Simulation summary

Co₄Ni(010) surface (Immm), 7.0 Å thick / HSE12s (remark: doubtful: the cells may be in different spin or electronic states, so their differences needn't come from the stated change) / net magnetic moment: 1.81 μB per atom
Ti₂SiN (P6₃/mmc), neutral Ti vacancy, 32-atom cell, μ_i = μ_i(pure element) / HSE06 (remark: doubtful: it includes the strain energy of another functional's geometry) / formation energy: 3.07 eV